First-principles data

Crystal  Symmetry  Functional  Remark  Top optical phonon [cm⁻¹]
monoclinic Mn2AsPO7  Cm  r2SCAN+U  without LO-TO splitting  1058
tetragonal CaZnPF  P4/nmm  r2SCAN  without LO-TO splitting  359
tetragonal Cs2MnF5  P4/mmm  r2SCAN+U  without LO-TO splitting  555
scheelite thorium germanate  -  r2SCAN  without LO-TO splitting  774
cubic ordered Mg0.75Zn0.25S  P-43m  r2SCAN  without LO-TO splitting  345
hexagonal Y5Ge3C  P6_3/mcm  r2SCAN  has imaginary modes; without LO-TO splitting  565
rhombohedral Cu3NbSeS3  R3m  r2SCAN  without LO-TO splitting  428
monoclinic LiNdP4O12 (lithium neodymium tetraphosphate)  C2/c  r2SCAN  without LO-TO splitting  1316
triclinic CaGe2O5  P-1  r2SCAN  without LO-TO splitting  876
tetragonal BaSrNi4V4O16  I-4c2  r2SCAN+U  without LO-TO splitting  926
YBiO2S  P3m1  r2SCAN  without LO-TO splitting  440
orthorhombic Sr2ZnTiS5  Cmc2_1  r2SCAN  has imaginary modes; without LO-TO splitting  363